| compound | system | method | remark | result |
|---|---|---|---|---|
| polar orthorhombic (Pca21) HfO2 with Ca on 6.25% of the cation sites and Ta on 12.5% of the cation sites | stress-free, one quasi-random Hf26Ta4Ca2O64 cell, uniform polarization reversal with the polar and spacer layers swapping roles | PBEsol | the same calculation in r2SCAN+rVV10 missed its lab check; real films switch at far lower fields | ideal coercive field from the steepest point of the switching energy profile, forward 10.8 MV/cm; Ec,int from the path's maximum slope, backward direction 10.9 MV/cm |
| reactant-side complex (gas-phase ligand exchange, W(CH3)3Br2 + Al(CH3)3 → W(CH3)4Br + Al(CH3)2Br) | doublet | ωB97X-D3(BJ) | - | distance between the Al and Br atoms that become bonded in the reaction 2.67 Å; Mayer bond order (MBO) of the Al–Br bond created during the reaction 0.30 |
| V_O near the a-Hf0.5Zr0.5O2/a-SiO2 interface | 1.2 Å into the amorphous Hf0.5Zr0.5O2 from interface 1 | HISS | one site in one model; a nearby site is lower; a lower state of another sort isn't counted; a lower structure may be missing; the same calculation in HSE06 missed its lab check | ε(+2/0) − E_VBM, a-Hf0.5Zr0.5O2 4.49 eV |
| gaseous CdF2 | name: cadmium difluoride | binary-encounter-Bethe (BEB) theory on Hartree-Fock orbitals with an ωB97M-V threshold | not checked against measurements | electron-impact TICS at 15 eV 0.139 Å²; electron-impact TICS at 20 eV 0.990 Å² |